First-principles data

corundum (aluminum oxide), H diffusing interstitially, path: the lowest for long-range travel, charge +1 | DFT (r2SCAN) (remark: not checked against measurements) | E_m(ΔV/V_0 = -1.5%, hydrostatic strain): 0.893 eV | E_m(ΔV/V_0 = +1.5%, hydrostatic strain): 0.867 eV | migration energy at -2% biaxial strain in the (001) plane: 0.861 eV | migration energy at +2% biaxial strain in the (001) plane: 0.895 eV | migration energy at -1% strain under uniaxial stress along [100], most favorable orientation: 0.855 eV | migration energy at +1% strain under uniaxial stress along [100], most favorable orientation: 0.892 eV
cubic indium(III) oxide, diffusion of In-site Sn via In vacancies, path: the lowest for long-range travel, charge -2 | DFT (r2SCAN) (remark: a rival form or path lies close; not checked against measurements) | E_m(ΔV/V_0 = -1.5%, hydrostatic strain): 2.782 eV | E_m(ΔV/V_0 = +1.5%, hydrostatic strain): 2.740 eV | E_m at -2% biaxial (001) in-plane strain, most favourable orientation: 2.592 eV | E_m at +2% biaxial (001) in-plane strain, most favourable orientation: 2.535 eV | migration energy at -1% strain under uniaxial stress along [110], most favorable orientation: 2.727 eV | migration energy at +1% strain under uniaxial stress along [110], most favorable orientation: 2.753 eV